rVV10 predicts that W4SeTe7 [Cm, #8] (+1.6% [001] uniaxial strain, lateral dimensions fixed) has a lowest optical phonon at the zone centre (negative if imaginary) of 19.77 cm⁻¹.

GGA-PBEsol predicts that CuRu4Nb3 [I4/mmm, #139] has a lowest optical phonon at the zone centre (negative if imaginary) of 81.04 cm⁻¹.

CHGNet 0.3.0 (machine-learned potential) gives RuNb3 [Fm-3m, #225] (at 15 GPa) a lowest optical phonon at the zone centre (negative if imaginary) of 91.10 cm⁻¹.

MACE-MPA-0 (machine-learned potential) predicts that ZnCu2GeTe4 [I-4, #82] (ε_biax = -0.5% in the (001) plane) has a lowest optical phonon at the zone centre (negative if imaginary) of 53.39 cm⁻¹.

r²SCAN predicts that Ga2BN2P [Imm2, #44] (+2% uniaxial strain parallel to [001]) has a lowest optical phonon at the zone centre (negative if imaginary) of 175.8 cm⁻¹, a mean lattice thermal conductivity at 300 K of 76.00 W/(m K) and a mean lattice thermal conductivity at 300 K with a single isotope of each element of 80.93 W/(m K).

HSE gives ScTiAl4 [F-43m] (on the lattice of ScHfAl4) a lowest optical phonon at the zone centre (negative if imaginary) of 136.9 cm⁻¹.

GGA-PBEsol predicts that BiIr2Ti2Sb [P-4m2, #115] (constrained to the Hf2Ir2BiSb lattice) has a lowest optical phonon at the zone centre (negative if imaginary) of 63.95 cm⁻¹.

GAM gives Cd4HgSTe4 [R3m, #160] a lowest optical phonon at the zone centre (negative if imaginary) of 18.34 cm⁻¹.

HSE gives Ca4Sr2TeSe5 [C2, #5] a lowest optical phonon at the zone centre (negative if imaginary) of 82.32 cm⁻¹.

SevenNet-l3i5 (machine-learned potential) gives Al3W [Pm-3m, #221] a lowest optical phonon at the zone centre (negative if imaginary) of 165.8 cm⁻¹.

r²SCAN predicts that CuBO2 [I-42d, #122] has a lowest optical phonon at the zone centre (negative if imaginary) of 107.5 cm⁻¹.

GGA-PBEsol gives BaCuZnAs2 [I-4m2] a lowest optical phonon at the zone centre (negative if imaginary) of 52.65 cm⁻¹, a resistivity from phonons at 300 K (in the basal plane) of 40.60 μΩ cm, a resistivity from phonons at 300 K (along c) of 46.85 μΩ cm, an electron-phonon coupling constant λ of 0.542 and an electrons' mean free path at 300 K of 4.784 nm.

r²SCAN gives yttrium hexaboride (YB6) [Pm-3m, #221] a lowest optical phonon at the zone centre (negative if imaginary) of 117.5 cm⁻¹.

rVV10 gives Ti3Zr3Te4 [Amm2, #38] a lowest optical phonon at the zone centre (negative if imaginary) of 60.60 cm⁻¹.

r²SCAN gives Ti4S5 [I4/m, #87] a lowest optical phonon at the zone centre (negative if imaginary) of -50.09 cm⁻¹.

rVV10 gives YSbOS2 [P4/nmm] (on the lattice of BiSbOS2) a lowest optical phonon at the zone centre (negative if imaginary) of -155.3 cm⁻¹.